Crystal & System & Method & Remark & Energy of the L valley above the CBM (undoped) [eV] \\
\hline
heavily carbon-doped SiGe (F-43m, 1.5×10²¹ dopant atoms/cm³ on 6.25% of the germanium sites) & ordered alloy, periodically repeated neutral dopants, lattice constants fixed at the undoped r2SCAN values, no SOC & TASK on r²SCAN geometries & not checked against measurements & 0.541 \\